DFT results

amorphous HfAl2O5, reaction Al-O + H2 → Al-H + H-O of one molecule with one Al-O bond, at one 1.79 Å bond picked as typical, with the attacked Al bonded to 4 O, and the leaving O to 2 Al and 2 Hf at angles of 107°, 109° and 110° to the bond
functional: r2SCAN+rVV10
remark: this method missed its lab check on reaction energies; a learned potential made the glass; other bonds change too; the search is unsure in glasses with a metal; the attacked bond doesn't fully break
reaction Gibbs energy at 25 °C and 1 bar partial pressure of each gas: 2.56 eV
reaction Gibbs energy at 400 °C and 1 bar partial pressure of each gas: 3.06 eV
reaction Gibbs energy at 900 °C and 1 bar partial pressure of each gas: 3.73 eV

clean β-Si3N4(0001) slab, C atom (bonded to H and 2 C; C-C 1.36 to 1.42 Å; one of 2 alike) of intact adsorbed HfCp(NMe2)3, 0.67 nm⁻² coverage
functional: r2SCAN ΔSCF on r2SCAN+rVV10 geometries
remark: its lab check passed, but had no case like this; the surface is metastable, as it has a lower form; partly dissociated, with a bond stretched by over 18%; at best metastable, as a reacted form is lower
C 1s binding energy (referenced to the vacuum level of the adsorbate-free surface, calibrated to one measured line): 289.90 eV

monoclinic Ga2O3, lithium at the gallium position paired with lithium at the gallium position, 0 charge state, on the gallium site with 4 oxygen neighbors between 1.84 and 1.87 Å
functional: DFT (r2SCAN)
average partial charge from Bader analysis of 4 oxygen atoms 1.8 Å away from the defect center: -0.71 e
average partial charge from Bader analysis of 2 oxygen atoms 2.2 Å away from the defect center: -1.31 e
average partial charge from Bader analysis of 4 gallium atoms 3.5 Å away from the defect center: 1.90 e
average partial charge from Bader analysis of 2 oxygen atoms 3.6 Å away from the defect center: -1.34 e
average partial charge from Bader analysis of 2 gallium atoms 4.1 Å away from the defect center: 1.99 e

O_i near the Al2O3/GaN(0001) interface, 0.0 Å into the GaN from interface 2, the N face, (000-1), of GaN against Al2O3, bonded to 3 Ga at charge +2, bonded to 3 Al at charge -2
functional: TASK
remark: one site in one model; includes a wider rearrangement of the stack; the defect moves or rebonds away from this site; its depth differs with its charge; the same calculation in HSE06 missed its lab check
+2/0 trap level above the GaN valence band edge: 1.02 eV